First-principles data

Formula	Case	Functional	Remark	Reaction energy of the ligand's uptake [eV]
a-Al$_{2}$O$_{3}$ surface, F surface density 7.2 nm⁻²	reaction AlBr* + F* + SiBr4(g) → AlBr2* + SiFBr3(g) at a top Al atom (originally bonded to 2 O and 2 F), A = 1.11 nm² per surface cell	ωB97M-V//r2SCAN+rVV10	not checked against measurements; a state may be metastable; one patch of a glass that a learned potential made; the surface is metastable, as it has a lower form	-0.18